With r2SCAN+rVV10, we obtain for rearranged bare-surface C54-TiSi2(001) with 23.0 O atoms per nm² adsorbed (1.57 nm² cell) (remark: a rebuilt layer, which a real surface needn't reach; from a provisional projection) an initial mean ICOHP of the Si–Ti back bonds that survive modification, for surface Si that ends up lifted and bonded to 4 added O of -1.65 eV and a post-modification average ICOHP of the intact back-bonds to Ti from a raised surface Si coordinated to 4 added O of -0.47 eV.